First-principles data

H-terminated Si(111) (initially one H per surface Si) with 7.8 H atoms per nm² replaced by F, recoil ejection of SiF from the surface, one run with SiF recoiling as a unit at an initial 7.607 eV along the outward normal, bound to the surface by 3 Si–Si bonds, its Si starting 1.61 Å below the uppermost atom, 1.15 nm² supercell at 0 K
functional: r2SCAN molecular dynamics
largest force drawing SiF back toward the surface: 4.63 eV/Å
increase in SiF height at maximum force F_max: 1.11 angstrom
angle between the SiF velocity and the surface normal at the moment of escape: 1 deg
tangential translational energy of the SiF fragment as it breaks free of the surface: 0.00 eV
ro-vibrational KE of SiF upon detachment from the surface: 0.02 eV
kinetic energy of the substrate when the SiF group clears the surface: 0.61 eV

O segregant at the N-terminated Ir(111)/WC-type TaN(0001) coincidence interface, 1.02 nm² of interface per solute atom, surface cell ratio 16:13, relative rotation 13.9°, residual TaN strain 2.7% / 2.7%
functional: DFT (r2SCAN)
remark: not checked against measurements; an idealized interface, with no sites tried inside the TaN
ΔE_seg for the most stable segregation site, bulk Ir substitutional reference (negative = attractive): -2.21 eV

adlayer of MoCp on Mo(111), simulation cell of 1.2 nm² in the surface plane
functional: r2SCAN+rVV10//rev-vdW-DF2
remark: not checked against measurements; a forced packing, past saturation
E_f per adsorbate at 4.2 nm⁻² (average, referenced to Mo(s), CH4(g) and H2(g)): 4.88 eV
E_f per adsorbate at 5.8 nm⁻² (average, referenced to Mo(s), CH4(g) and H2(g)): 5.89 eV

aqueous [Co(C2H4NO2)(H2O)4]⁺, octahedral, quartet, ligand bound by 1 O on N and 1 carbonyl O, protonated at amide N; ligand, in any protonation state: acetohydroxamate
functional: B3LYP-D4/C-PCM with no outer waters
bond length from Co to the ligand's O on N: 2.010 Å
bond length from Co to the ligand's carbonyl O: 2.106 Å
shortest Co–OH2 bond length: 2.137 angstrom
maximum Co–O(water) bond length: 2.174 angstrom

β-Si3N4(0001) with 6.0 NH2 and 6.0 NH per nm², etch step (*N)2(*NH)GeF + H2O(g) → (*N)2GeF(OH)···*NH2 (H2O adding across the Ge-N back bond (to *NH); Ge in place of the reacting Si atom), 1.50 nm² cell
functional: rev-vdW-DF2//r2SCAN+rVV10
remark: r2SCAN+rVV10 missed its lab check on barriers
forward barrier from the adsorbed state: 1.30 eV
E_TS (relative to separated reactants): 0.85 eV
reverse activation energy: 0.65 eV

Ir(CO)4 on the (111) surface of iridium
functional: rev-vdW-DF2
remark: this method missed its lab check; a ligand is bound by another atom than usual; some starts fell apart, so it may be short-lived
formation energy relative to Ir(s), CH4(g), H2O(g) and H2(g): 4.98 eV

gas-phase dissociative electron attachment e⁻ + SiMe3(OtBu) → SiMe2(OtBu)⁻ + CH3
functional: ωB97M-V//ωB97X-D3(BJ)
remark: not checked against measurements
thermochemical onset at 0 K: 2.99 eV

gas-phase dissociative ionization e⁻ + NC4H8 → C4H7N (SMILES C1=NCCC1) + H⁺ + 2 e⁻, parent molecule: the neutral radical of the pyrrolidino ligand
functional: B2GP-PLYP-D3(BJ)//ωB97X-D3(BJ)
remark: not checked against measurements
thermochemical onset at 0 K: 14.78 eV

Ta (Im-3m), freestanding 1.17 nm (110) film, 5 layers of atoms, upper face decorated with ordered chlorine adatoms (6.5 nm⁻²), J ∥ [001], T = 300 K
functional: RPBE on rescaled r2SCAN geometries
remark: not checked against measurements
ballistic conductance per unit width: 20.8 G₀/nm
conductance per unit cross-section in the ballistic limit: 1.37 ×10¹⁵ S/m²
ratio of ballistic conductance per cross-sectional area to that of the bulk: 0.785
electrical conductivity normalized to the bulk value for the same constant relaxation time: 0.657
ballistic conductance ratio G/G_clean (same crystallographic direction): 0.895

vacancy of Sn beside a vacancy of S in free-standing monolayer 1T-SnS2
functional: hybrid DFT (HSE06)
remark: an unsure charge correction; a charge is only barely stable; such values missed their lab check
E(2-/0) - E_VBM: 2.44 eV
E_CBM - E(2-/0): 0.08 eV
CTL (0/-2) w.r.t. vacuum: -5.00 eV

AB-type thermal ALD of Ru on Ru(0001) (A = Ru(Et)(Cp)(CO)2, B = H2O), doses: 10 Pa for 2 s then 100 Pa for 10 s, with 5 s purges
functional: a mean-field microkinetic model on rev-vdW-DF2 (worse than guessing on published processes)
remark: this model missed its lab check; the model has no sink for the precursor's carbon, so any that stays limits growth; no sign that the precursor is stable; rests on which adsorbates are assumed to crowd each other; the precursor may go on decomposing, so the real window may end far lower; the film may be impure
upper temperature limit of the ALD window (scanned from 50 to 400 °C): 400 °C

pristine rutile TiO2(110) after adsorption of 3.5 HBr/nm², removal of one surface atom as H2O(g), lateral cell area of 1.15 nm²
functional: rev-vdW-DF2//r2SCAN+rVV10
remark: not checked against measurements; an upper bound; sensitive to the slab's thickness
removal energy at the easiest site found, with any ligands taken from the surface: 2.01 eV

Ca-Si co-doped wurtzite AlN with 16.7% Ca and 16.7% Si on the cation sites, (0001) film, -3% biaxial strain, one Al32Ca8Si8N48 SQS, single-domain
functional: r2SCAN+rVV10
remark: functionals disagree widely
frozen-ion piezoelectric constant e33: -0.58 C/m²
ionic contribution to the piezoelectric coefficient e33: 1.05 C/m²

gas-phase reaction e + NOI → NI + O⁺ + 2e
functional: CCSD(T)//ωB97X-D3(BJ)
remark: not checked against measurements
thermochemical onset at 0 K: 18.92 eV

bare TiSi2(001) in the C54 phase, reaction Ru(acac)2(CO)2 → Ru(acac)2(CO)* + CO* (with further changes of bonds; Ru(acac)2(CO)2 = bis(acetylacetonato)dicarbonylruthenium), lateral cell area: 1.57 nm²
functional: r2SCAN+rVV10
remark: the slab has a lower form
Bader charge on the reacting Ti atom in the transition state: 1.38 e
Bader charge on the reacting Si atom in the transition state: 0.38 e
Bader charge on the reacting Ru atom in the transition state: 0.83 e
Bader charge on the reacting C atom in the transition state: -0.17 e

adlayer of iPr-dad on Co(0001), 1.33 nm² cell, iPr-dad: 1,4-diisopropyl-1,4-diazabutadiene
functional: optB88-vdW//rev-vdW-DF2
remark: not checked against measurements
mean adsorption energy (per adsorbate, negative for favorable adsorption) at a surface density of 0.8 nm⁻²: -2.59 eV
mean adsorption energy (per adsorbate, negative for favorable adsorption) at a surface density of 1.5 nm⁻²: -2.54 eV
mean adsorption energy (per adsorbate, negative for favorable adsorption) at a surface density of 2.3 nm⁻²: -1.98 eV

reaction N2* → 2 N* on Ni-terminated δ-Ni2Si(100) (axes b < a < c)
functional: harmonic transition-state theory on optB88-vdW//rev-vdW-DF2
remark: the same calculation in rev-vdW-DF2 missed its lab check on barriers; a much lower path may exist
log₁₀ of the forward rate constant k_f (s⁻¹) at 200 °C: -15.2
log₁₀ of the forward rate constant k_f (s⁻¹) at 300 °C: -10.6
log₁₀ of the forward rate constant k_f (s⁻¹) at 400 °C: -7.4
log10 of the reverse rate constant in s⁻¹ at 300 °C, per site at unit coverages: 0.6
log₁₀ of the surface reaction probability per collision from the gas phase at 300 °C: -18.4

tantalum phosphide (TaP) (I4_1md), freestanding 1.74 nm (112) film, [1-10] transport at 300 K, 16 atomic planes, top and bottom surfaces differ, upper one terminated by Ta
functional: PBEsol + non-self-consistent spin-orbit coupling on rescaled r2SCAN geometries
remark: not checked against measurements; functionals differ widely on its moments
width-normalized ballistic conductance at ΔE_F = -0.2 eV: 3.20 G₀/nm
width-normalized ballistic conductance at ΔE_F = -0.1 eV: 3.80 G₀/nm
width-normalized ballistic conductance at ΔE_F = +0.1 eV: 3.00 G₀/nm
width-normalized ballistic conductance at ΔE_F = +0.2 eV: 3.37 G₀/nm

As-substituted 2H-WS2 (P63/mmc, 6.25% of the S sublattice, 2.3×10²¹ dopants/cm³), layered bulk crystal, periodic neutral dopants, pristine r2SCAN+rVV10 cell, no SOC
functional: HSE06 on r2SCAN+rVV10 geometries
remark: this method missed its lab check
optical effective mass of the undoped host at the same hole concentration in the rigid-band approximation: 0.779 m_e
unscreened free-carrier plasma energy from rigid emptying of the undoped host's valence bands to the same hole concentration: 2.02 eV

amorphous In-Ga-O with In:Ga = 1:1, O atom (bonded to 1 In and 2 Ga; 3.42 Å from the defect) at interstitial H (charge -1; as a hydroxyl; nearest metals Ga at 2.5 Å, In at 2.7 Å, Ga at 2.8 Å, In at 3.1 Å and Ga at 3.3 Å)
functional: LAK on r2SCAN geometries
remark: such values missed their lab check; a learned potential made the glass; it may ionize in a larger cell; metals trap two of the electrons, and in HSE06 such forms are almost never as stable as charge +1; includes a lasting rearrangement of the glass
¹⁷O quadrupole coupling C_Q (eQV_zz/h): 5.32 MHz

amorphous InGaZnO4 (cooled at 270 K/ps), O atom (bonded to 1 In, 2 Ga and 1 Zn; 2.78 Å from the defect) at interstitial H (charge +1; as a hydroxyl; nearest metals Ga at 2.4 Å, Ga at 2.6 Å, In at 2.7 Å, In at 2.8 Å and Ga at 2.9 Å)
functional: DFT (r2SCAN)
remark: not checked against measurements; a learned potential made the glass; without the cell's charged background, about 0.2 eV higher per unit of positive charge; with the core hole its sign may differ
initial-state ΔBE(O 1s) vs. the O mean in the defect-free film: 0.26 eV
initial-state contribution to the O 1s binding energy shift, referenced to the same atom with no defect present: 0.12 eV

nitrogen vacancy near the Si2N2O/Si(001) interface, distance to interface 2 = 0.7 Å, in a-Si2N2O, Si coordination number 3
functional: TASK
remark: one site in one model; one charge is only metastable; the defect moves or rebonds away from this site; the same calculation in HSE06 missed its lab check
thermodynamic charge-state transition energy (+1/0) from the top of the silicon valence band: 1.09 eV

one Fe atom on free-standing monolayer 1T-PtSe2 with two Se vacancies, one in each face and as close as they can be, where it lands
functional: r2SCAN+rVV10
remark: this method missed its lab check
distance of the atom from the monolayer mid-plane: 1.19 angstrom

Cu (Fm-3m), Zr_Cu
functional: RPBE
remark: the same calculation in PBEsol missed its lab check
elastic dipole P, with P_ij = P δ_ij (positive for expansion of the host): 9.2 eV